DFT results

## MgMnFeS₃ [P4/nmm, #129]
r2SCAN+rVV10 results
V/N: 17.4 Å3/atom

## BaHg₃Sc₂Os₂O₁₂ [Pn3̄, #201]
r2SCAN+rVV10 results
magnetic moment per atom: 0.00 μB/atom

## MgNpRuO₆ [P1̄, #2]
r2SCAN results
calculated band gap E_g: 0.00 eV

## Ir2P [Fm-3m]
r2SCAN results
magnetic moment per atom: 0.00 μB/atom

## LiFe3Pt2O9 [P63/mcm]
r2SCAN+U results
magnetic moment per atom: 0.33 μB/atom

## SbAs₃Te₆ [P2₁/m, #11]
HSE06, with r2SCAN's spin-orbit correction results
calculated cell absorber E_g: 0.59 eV

## Pd₅Te₃ [Pmmn, #59]
r2SCAN+rVV10 results
V/N: 19.9 Å3/atom

## MoFe3Al6Si2 [P4/nmm], (112) surface
r2SCAN results
surface energy: 1.85 J/m²